When the gas-phase reaction MoO2Br2 + Si(O)(OSiH3)2 → MoO2(OSiBr(OSiH3)2)Br (second reactant: a molecular model of a silanone, which is an Si=O; surface modeled: silica) is calculated with ωB97X-D3(BJ), the d(Mo-Br) for the reacting bond of reactant 1 is 2.38 angstrom, the BO_Mayer(Mo–Br) of the reacting bond in reactant 1 is 1.03 and the Hirshfeld charge of Mo in the first reactant is 0.83 e.
When the gas-phase proton-transfer reaction MoO2Br2 + HCOOH → MoO2(HCOO)Br + HBr is calculated with ωB97X-D3(BJ), the d(Mo-Br) for the reacting bond of reactant 1 is 2.38 angstrom, the BO_Mayer(Mo–Br) of the reacting bond in reactant 1 is 1.03, the Hirshfeld charge of Mo in the first reactant is 0.83 e, the length of the hydrogen–oxygen bond that reacts in the second reactant is 0.97 angstrom and the H-O Mayer BO (reacting bond, reactant 2) is 0.95.
We ran ωB97X-D3(BJ) on the gas-phase proton-transfer reaction MoO2Br2 + N2H4 → MoO2(NH2NH)Br + HBr and found that its d(Mo-Br) for the reacting bond of reactant 1 is 2.38 angstrom, its BO_Mayer(Mo–Br) of the reacting bond in reactant 1 is 1.03, its Hirshfeld charge of Mo in the first reactant is 0.83 e, its length of the hydrogen–nitrogen bond that reacts in the second reactant is 1.02 angstrom and its H-N Mayer BO (reacting bond, reactant 2) is 0.99.
When the homogeneous gas reaction MoBr4 + H → MoBr3 + HBr (abstraction by H) is calculated with ωB97X-D3(BJ), the d(Mo-Br) for the reacting bond of reactant 1 is 2.36 angstrom, the BO_Mayer(Mo–Br) of the reacting bond in reactant 1 is 1.17 and the Hirshfeld charge of Mo in the first reactant is 0.49 e.
When gaseous MoBr2(CO)2⁻ (doublet, anion of: dibromodicarbonylmolybdenum) is calculated with ωB97X-D3(BJ), the centre-to-ligand Mo–Br distance is 2.510 angstrom, the centre-to-ligand Mo–C distance is 1.889 angstrom, the θ(Br–Mo–Br) is 138 °, the smallest Br–Mo–C bond angle is 106 °, the maximum Br-Mo-C angle is 107 ° and the θ(C–Mo–C) is 76 °.
When the reactant complex of the gas-phase reaction MoO2Br2 + Si(OH)2(OSiH3)2 → MoO2(OSi(OH)(OSiH3)2)Br + HBr (singlet; second reactant: a molecular model of a geminal silanol; surface modeled: silica) is calculated with ωB97X-D3(BJ), the scissile Mo–Br bond distance is 2.44 angstrom, the Mo–Br Mayer BO (bond cleaved in the reaction) is 0.96, the scissile H–O bond distance is 0.97 angstrom, the H–O Mayer BO (bond cleaved in the reaction) is 0.90, the separation of the molybdenum and oxygen atoms between which the reaction forms a bond is 2.44 angstrom and the Mayer bond order of the Mo–O bond formed in the reaction is 0.22.
When the transition state of the gas-phase protolysis MoO2Br2 + N2H4 → MoO2(NH2NH)Br + HBr (singlet path, step 2 of 2) is calculated with ωB97X-D3(BJ), the scissile Mo–Br bond distance is 4.24 angstrom, the Mo–Br Mayer BO (bond cleaved in the reaction) is 0.03, the scissile H–N bond distance is 1.33 angstrom, the H–N Mayer BO (bond cleaved in the reaction) is 0.34, the separation of the molybdenum and nitrogen atoms between which the reaction forms a bond is 2.06 angstrom and the Mayer bond order of the Mo–N bond formed in the reaction is 1.20.
When the transition state for the gas-phase abstraction reaction MoO2Br2 + CH3 → MoO2Br + CH3Br (S = 1/2 pathway) is calculated with ωB97X-D3(BJ), the length of the Mo-Br bond being cleaved is 2.39 angstrom, the order of the breaking molybdenum-bromine bond from Mayer analysis is 0.98, the incipient C–Br bond distance is 2.43 angstrom and the Mayer's bond order for the nascent carbon-bromine bond is 0.38.